Computed values

| Compound | Space group | System | Method | Remark | Result |
|---|---|---|---|---|---|
| Ba4Fe4O11 | Cmmm, orthorhombic | - | r²SCAN | with most of the surface rearranged | mean surface energy of the equilibrium shape 0.87 J/m²; flatness of the equilibrium shape 1.04; elongation of the equilibrium shape 1.047; formation energy of a 5 nm particle -2.187 eV per atom |
| Y4ZnTe3 | Cmcm, orthorhombic | - | r2SCAN+rVV10 | - | mean surface energy of the equilibrium shape 0.58 J/m²; share of the equilibrium shape on its main form of face 51 %; flatness of the equilibrium shape 1.99; elongation of the equilibrium shape 1.01; formation energy of a 5 nm particle -1.114 eV per atom |
| Y2Fe2Ga2C | C2/m, monoclinic | - | GGA-PBEsol | - | mean surface energy of the equilibrium shape 1.66 J/m²; share of the equilibrium shape on its main form of face 24 %; flatness of the equilibrium shape 1.418; elongation of the equilibrium shape 1.03; sphericity of the equilibrium shape 0.91; formation energy of a 5 nm particle -0.294 eV per atom |
| La2GaGe2 | Immm, orthorhombic | - | r2SCAN+rVV10 | - | mean surface energy of the equilibrium shape 0.96 J/m²; share of the equilibrium shape on its main form of face 29 %; flatness of the equilibrium shape 1.205; elongation of the equilibrium shape 1.15; sphericity of the equilibrium shape 0.94; formation energy of a 5 nm particle -0.611 eV per atom |
| hcp technetium | P6_3/mmc, hexagonal | - | r2SCAN+rVV10 | - | mean surface energy of the equilibrium shape 3.208 J/m²; share of the equilibrium shape on its main form of face 18 %; flatness of the equilibrium shape 1.06; elongation of the equilibrium shape 1; sphericity of the equilibrium shape 0.96; formation energy of a 5 nm particle 0.352 eV per atom |
| La2Ni2Cd | P4/mbm | - | r2SCAN+rVV10 | - | mean surface energy of the equilibrium shape 1.13 J/m²; share of the equilibrium shape on its main form of face 42 %; flatness of the equilibrium shape 1.015; elongation of the equilibrium shape 1; sphericity of the equilibrium shape 0.95; formation energy of a 5 nm particle -0.125 eV per atom |
| Mg3PdCu | Cmcm, orthorhombic | - | GGA-PBEsol | - | mean surface energy of the equilibrium shape 0.994 J/m²; share of the equilibrium shape on its main form of face 36 %; flatness of the equilibrium shape 1.46; elongation of the equilibrium shape 1; sphericity of the equilibrium shape 0.91; formation energy of a 5 nm particle -0.179 eV per atom |
| Mn2CoB2 | P4/mbm, tetragonal | - | r2SCAN+rVV10 | - | mean surface energy of the equilibrium shape 3.128 J/m²; share of the equilibrium shape on its main form of face 36 %; flatness of the equilibrium shape 1; elongation of the equilibrium shape 1; sphericity of the equilibrium shape 0.95; formation energy of a 5 nm particle -0.202 eV per atom |
| W3B2 | Cmmm, orthorhombic | - | r²SCAN | - | mean surface energy of the equilibrium shape 2.961 J/m²; share of the equilibrium shape on its main form of face 53 %; flatness of the equilibrium shape 1.03; elongation of the equilibrium shape 1.01; sphericity of the equilibrium shape 0.92; formation energy of a 5 nm particle -0.013 eV per atom |
| Zr3TiO8 | I-42m | face: (1 1 2) | r2SCAN+rVV10 | - | mean surface energy of the equilibrium shape 1.64 J/m²; share of the equilibrium shape on its main form of face 31 %; flatness of the equilibrium shape 1.08; elongation of the equilibrium shape 1; sphericity of the equilibrium shape 0.96; formation energy of a 5 nm particle -3.540 eV per atom |
| LaZnIn3 | I4mm | - | r2SCAN+rVV10 | - | mean surface energy of the equilibrium shape 0.823 J/m²; share of the equilibrium shape on its main form of face 68 %; flatness of the equilibrium shape 1; elongation of the equilibrium shape 1.19; sphericity of the equilibrium shape 0.92; formation energy of a 5 nm particle -0.310 eV per atom |
| Ti3Zn2Ga | Cmmm, orthorhombic | - | GGA-PBEsol | - | mean surface energy of the equilibrium shape 1.99 J/m²; flatness of the equilibrium shape 1; elongation of the equilibrium shape 1.09; sphericity of the equilibrium shape 0.94; formation energy of a 5 nm particle -0.096 eV per atom |